DFT results

| compound | space group | system | method | remark | result |
|---|---|---|---|---|---|
| orthorhombic UMnO4 | Imma | neutral Mn on the U site (MnU), 24-atom simulation cell | GGA-PBEsol | doubtful: the result may have an error that comes from the set-up or the analysis | mean outward shift of the defect site's first shell of neighbours -0.024 Å; largest shift of a host atom 0.161 Å |
| trigonal Sc3NiGa3Si2 | P31m | neutral vacancy on the Ga sublattice (VGa), 27-atom simulation cell | r²SCAN | - | mean outward shift of the defect site's first shell of neighbours -0.025 Å; largest shift of a host atom 0.149 Å |
| tetragonal Ba2CuN2 | I4/mmm | neutral vacancy on the Cu sublattice (VCu), 25-atom simulation cell | r²SCAN | - | mean outward shift of the defect site's first shell of neighbours 0.471 Å; largest shift of a host atom 0.471 Å |
| RuPd5GeSi2 | Amm2 | neutral Si vacancy, 36-atom cell | r²SCAN | - | mean outward shift of the defect site's first shell of neighbours 0.002 Å; largest shift of a host atom 0.717 Å |
| tetragonal Sr2AgZn | P4/mmm | neutral vacancy on the Zn sublattice (VZn), 32-atom simulation cell | r²SCAN | - | mean outward shift of the defect site's first shell of neighbours 0.025 Å; largest shift of a host atom 0.026 Å |
| tetragonal ZrRhPdAl | I-4m2 | neutral vacancy on the Zr sublattice (VZr), 32-atom simulation cell | r²SCAN | - | mean outward shift of the defect site's first shell of neighbours -0.072 Å; largest shift of a host atom 0.166 Å |
| FeNi14Si | P4/mmm | neutral Ni vacancy (site 5 of 5), 32-atom cell | r²SCAN | - | mean outward shift of the defect site's first shell of neighbours -0.030 Å; largest shift of a host atom 0.068 Å |
| orthorhombic HfSnSi2O8 | Cmmm | neutral Hf on the Sn site (HfSn), 48-atom simulation cell | GGA-PBEsol | - | mean outward shift of the defect site's first shell of neighbours -0.001 Å; largest shift of a host atom 0.020 Å |
| Zr2Ti2NbN5 | R3m | neutral Nb-on-Zr antisite (site 2 of 2), 40-atom cell | r²SCAN | - | mean outward shift of the defect site's first shell of neighbours -0.004 Å |
| monoclinic K2ZnTe2 | C2/c | neutral vacancy on the Te sublattice (VTe), 30-atom simulation cell | r²SCAN | - | mean outward shift of the defect site's first shell of neighbours -0.418 Å; largest shift of a host atom 0.533 Å |
| Zr2Fe3Rh | P63/mmc | neutral Zr-on-Fe antisite, 36-atom cell | GGA-PBEsol | doubtful | mean outward shift of the defect site's first shell of neighbours 0.087 Å; largest shift of a host atom 0.112 Å |
| trigonal MgCdZn4S6 | P3m1 | neutral vacancy on the S sublattice (VS) (site 1 of 6), 36-atom simulation cell | HSE06 | - | mean outward shift of the defect site's first shell of neighbours -0.068 Å; largest shift of a host atom 0.734 Å |
| ScAgZn2 | F-43m | neutral Zn vacancy (next to 4 Sc and 4 Zn), 32-atom cell | r²SCAN | - | mean outward shift of the defect site's first shell of neighbours -0.070 Å; largest shift of a host atom 0.188 Å |
| orthorhombic Ga3AsSb2 | Pmm2 | neutral vacancy on the As sublattice (VAs), 24-atom simulation cell | r²SCAN | doubtful: a label or description may not fit the structure that was computed | mean outward shift of the defect site's first shell of neighbours -0.630 Å |
| monoclinic In5GaP6 | Cm | neutral vacancy on the In sublattice (VIn) (site 4 of 5), 36-atom simulation cell | r²SCAN | - | mean outward shift of the defect site's first shell of neighbours -0.102 Å; largest shift of a host atom 0.326 Å |
| monoclinic SrMg6In6 | C2/m | neutral vacancy on the Mg sublattice (VMg) (site 3 of 3), 26-atom simulation cell | r²SCAN | - | mean outward shift of the defect site's first shell of neighbours -0.088 Å; largest shift of a host atom 0.197 Å |
| orthorhombic Zr2Ru3PdSi3 | Amm2 | neutral vacancy on the Ru sublattice (VRu) (site 2 of 2), 36-atom simulation cell | r²SCAN | - | mean outward shift of the defect site's first shell of neighbours -0.013 Å; largest shift of a host atom 0.090 Å |
| Cs3Rb2AuBi2 | R-3m | neutral Rb vacancy, 32-atom cell | r²SCAN | - | mean outward shift of the defect site's first shell of neighbours -0.281 Å; largest shift of a host atom 0.735 Å |
| In2Ga4As5Sb | Pm | neutral As-on-Ga antisite (site 2 of 4), 24-atom cell | r²SCAN | - | mean outward shift of the defect site's first shell of neighbours 0.106 Å; largest shift of a host atom 0.129 Å |
| triclinic Ti13Co2 | P-1 | neutral vacancy on the Ti sublattice (VTi) (site 2 of 7), 30-atom simulation cell | r²SCAN | - | mean outward shift of the defect site's first shell of neighbours -0.274 Å; largest shift of a host atom 1.710 Å |
| tetragonal Pt6GaGe | I-42m | neutral vacancy on the Ga sublattice (VGa), 32-atom simulation cell | r²SCAN | - | mean outward shift of the defect site's first shell of neighbours -0.031 Å; largest shift of a host atom 0.044 Å |
| orthorhombic Ge7C | Imm2 | neutral vacancy on the Ge sublattice (VGe) (site 7 of 7), 32-atom simulation cell | r²SCAN | - | mean outward shift of the defect site's first shell of neighbours -0.558 Å; largest shift of a host atom 1.996 Å |
| tetragonal Ru2Ir9Ni | P4/mmm | neutral vacancy on the Ni sublattice (VNi), 48-atom simulation cell | r²SCAN | - | mean outward shift of the defect site's first shell of neighbours -0.013 Å; largest shift of a host atom 0.032 Å |
| cubic Cu4SnSb | F-43m | neutral Sn on the Sb site (SnSb), 24-atom simulation cell | r²SCAN | - | mean outward shift of the defect site's first shell of neighbours -0.013 Å; largest shift of a host atom 0.015 Å |
| tetragonal VNiGa | I4mm | neutral vacancy on the Ni sublattice (v_Ni), 27-atom simulation cell | r²SCAN | - | mean outward shift of the defect site's first shell of neighbours -0.018 Å; largest shift of a host atom 0.113 Å |
| tetragonal Hf2VZn | P4/mmm | neutral vanadium on the Zn site, 32-atom simulation cell | r²SCAN | - | mean outward shift of the defect site's first shell of neighbours -0.013 Å; largest shift of a host atom 0.046 Å |
| orthorhombic FePt | Pmma | neutral vacancy on the Fe sublattice (VFe), 32-atom simulation cell | r²SCAN | - | mean outward shift of the defect site's first shell of neighbours -0.023 Å; largest shift of a host atom 0.062 Å |
| tetragonal La2AsSe | I41/amd | neutral vacancy on the La sublattice (VLa), 32-atom simulation cell | r²SCAN | - | mean outward shift of the defect site's first shell of neighbours 0.057 Å; largest shift of a host atom 0.088 Å |
| tetragonal Nb3Cu | P4/nmm | neutral vacancy on the Nb sublattice (VNb) (next to 5 Cu and 4 Nb), 32-atom simulation cell | r²SCAN | - | mean outward shift of the defect site's first shell of neighbours -0.045 Å; largest shift of a host atom 0.072 Å |
| tetragonal MgZn4Se5 | I-4 | neutral vacancy on the Se sublattice (VSe) (next to 4 Zn), 30-atom simulation cell | HSE06 | - | mean outward shift of the defect site's first shell of neighbours -0.087 Å; largest shift of a host atom 0.748 Å |
| Ca3MgO4 | P4/mmm | neutral Mg-on-Ca antisite (site 2 of 2), 32-atom cell | r²SCAN | - | mean outward shift of the defect site's first shell of neighbours -0.094 Å; largest shift of a host atom 0.123 Å |
| tetragonal BaPtAl6 | P4/mmm | neutral vacancy on the Ba sublattice (VBa), 32-atom simulation cell | r²SCAN | - | mean outward shift of the defect site's first shell of neighbours -0.048 Å; largest shift of a host atom 0.136 Å |